clean (110) facet of W, tricarbonyl(cycloheptatriene)molybdenum adsorbed on a full inhibitor layer of acetylacetone (enol) (bound by Hacac → C5H7O2* + ½ H2; 2.7 per nm²), 1.48 nm² periodic slab model by rev-vdW-DF2//r²SCAN+rVV10 (remark: not checked against measurements) -> molecular adsorption energy (negative if bound) -0.53 eV
alpha-quartz silicon dioxide, Al_Si–V_O pair, charge 0, spin 1/2, about C1 symmetry, nucleus: O with 1 Si at 1.60 Å and 1 Al at 1.69 Å, 3.93 Å from the atom with the most spin by r²SCAN on HSE06 geometries (remark: this charge is never the stable one) -> eQV_zz/h at the ¹⁷O nucleus -3.77 MHz, N↑ − N↓ in the atom's Voronoi cell 0.018 electrons
amorphous Ga2O3, O atom (bonded to 3 Ga; 2.66 Å from the defect) at interstitial H (charge -1; as a hydroxyl; nearest metals Ga at 2.4 Å, Ga at 2.4 Å, Ga at 2.5 Å, Ga at 2.8 Å and Ga at 3.2 Å) by LAK on r²SCAN geometries (remark: such values missed their lab check; a learned potential made the glass; metals trap two of the electrons, and in HSE06 such forms are almost never as stable as charge +1; includes a lasting rearrangement of the glass) -> C_Q (e²qQ/h) of ¹⁷O 6.03 MHz
bare TiN(100) versus amorphous Al2O3 with 7.2 OH per nm², initial uptake of MoOCl4 after the inhibitor butanal (100 Pa; a layer with a one-molecule gap in each cell wherever it stays), precursor at 10 Pa by transition-state theory on optB88-vdW//r²SCAN+rVV10 (no better than guessing on published processes) (remark: r2SCAN+rVV10 missed its lab check on sticking probabilities; first steps on ideal surfaces, not a film's selectivity; one patch of a glass that a learned potential made; the limits are for a further step that takes 1 s or no time; the slab has a lower form; this approach missed its lab check on selectivity; uptake on Al2O3 is rough; uptake on TiN(100) is rough) -> log₁₀ of uptake rate on TiN(100) over Al2O3 (lower limit, 550 °C) -2.0, log10(r_TiN(100)/r_Al2O3) upper bound (550 °C) 0.0
CH2CHCCH on Ru(10-15) by detailed balance with unit sticking on rev-vdW-DF2 (remark: this method missed its lab check on binding energies) -> log10 of the desorption rate constant in s⁻¹ at 200 °C -25.5, log10 of the desorption rate constant in s⁻¹ at 300 °C -17.8, log10 of the desorption rate constant in s⁻¹ at 400 °C -12.4
the gas-phase ion-pair formation e⁻ + GeCl2(OEt) → GeCl(OEt)⁺ + Cl⁻ + e⁻ by PBE0-D3(BJ)//ωB97X-D3(BJ) (remark: not checked against measurements) -> 0 K thermochemical threshold energy 7.82 eV
dimerized Si(100) (2×1) fully covered by OH/H pairs, one per dimer, with the OH groups in line along one side of the row, C atom (bonded to 3 H and C; one of 3 alike) of intact adsorbed AlEt3, adsorbed at an areal density of 0.85/nm² by HSE06 ΔSCF on r²SCAN+rVV10 geometries (remark: its lab check passed, but had no case like this) -> carbon 1s ionisation energy referred to the adsorbate-free surface's vacuum level after calibration against a single measured line 288.59 eV
MgAg2Zn (Fm-3m), r2SCAN structure by PBEsol + Boltzmann transport with a constant relaxation time (remark: the same calculation in r2SCAN missed its lab check on Hall coefficients for a constant mean free path) -> initial slope dρ_H/dB of the ordinary Hall resistivity at 295 K (negative if electron-like) 0.192 ×10⁻¹⁰ m³/C
hexagonal La2O3 (P-3m1), Ce on La's site by HSE06 hybrid DFT (remark: less sure for a partly filled d or f shell; r2SCAN misplaces the host's 4f levels; the host's gap may be too narrow; not checked against measurements) -> (0/+1) charge transition level above the VBM 2.76 eV, (0/+1) charge transition level below the CBM 2.51 eV, (−1/0) charge transition level above the VBM 5.07 eV, (−1/0) charge transition level below the CBM 0.20 eV
aqueous Si–Ge hydrolysis (cluster: Si(GeH3)(OH)2-GeH3, model for: SiGe, reagent: H2O, assisting species: HF), 3 additional explicit water molecules, 1 M etchant, direct pathway without adduct formation by PBE0-D3(BJ)/SMD//B3LYP-D4 (remark: this method missed its lab check) -> Gibbs free energy of the reactant complex relative to the separated reactants at 25 °C 18.0 kJ/mol, ΔG_TS1 vs. isolated reactants (Si-O forms, Si-Ge breaks, H transfer, 25 °C) 81.5 kJ/mol, ΔG of the intermediate vs. separated reactants (bond broken, new group bound to the center, 25 °C) 69.8 kJ/mol, Gibbs free energy of the product complex relative to the separated reactants at 25 °C -57.6 kJ/mol
a free-standing (111) film of 5 cation layers cut from cubic P-43m ZrO2, with 1 HF taken up on each face per 45 Å² cell by r²SCAN+rVV10 (remark: not checked against measurements; the film left that phase as it relaxed, and what it became depends on the search) -> Δd_1,2/d_bulk (cation layers counted from the surface, average of both surfaces) 0.2 %, Δd_2,3/d_bulk (cation layers counted from the surface, average of both surfaces) 0.9 %
Cu (Fm-3m), in tension along [100], other stresses relaxed by r2SCAN meta-GGA -> transverse strain along [010] at 1% tensile strain -0.4 %, transverse strain along [010] at 2.5% tensile strain -1.0 %, transverse strain along [010] at 5% tensile strain -1.8 %, transverse strain along [010] at 7.5% tensile strain -2.6 %